According to r2SCAN, the monoclinic Ni7Zr2(001) surface (C2/m, #12) (thickness t = 17.9 Å) has a mean nearest-neighbour distance of 2.446 Å, a slab thickness between the outermost nuclei of 16.03 Å and a minimum interatomic distance of 2.324 Å.